DFT results

HSE06 on r²SCAN geometries gives an O atom (bonded to 3 In and 1 Zn; 3.81 Å from the defect) at interstitial H (charge +1; as a hydroxyl; nearest metals In at 2.8 Å, Zn at 2.9 Å, In at 3.0 Å, Zn at 3.0 Å and In at 3.1 Å) in amorphous InGaZnO$_4$ with a low mass density of 5.24 g cm⁻³ (remark: such values missed their lab check; a learned potential made the glass; includes a lasting rearrangement of the glass) a ¹⁷O NMR quadrupolar coupling parameter C_Q of -2.91 MHz.